Calculated properties

crystal & symmetry & method & result \\
\hline
yttrium sesquitelluride & R-3 & r2SCAN+rVV10 & yttrium 4d occupation number per atom 1.8; tellurium 5s occupation number per atom 1.7; centre of gravity of the occupied Te 5s states with respect to the top of the valence band -10.41 eV; tellurium 5p occupation number per atom 4.6; centre of gravity of the occupied Te 5p states with respect to the top of the valence band -1.97 eV \\
Sr2Ca2Ga3 & C2/m & r2SCAN & gallium 4s occupation number per atom 1.6; normalized first moment of the occupied Ga 4s projected density of states about E_F -5.76 eV; gallium 4p occupation number per atom 2.9; normalized first moment of the occupied Ga 4p projected density of states about E_F -1.27 eV \\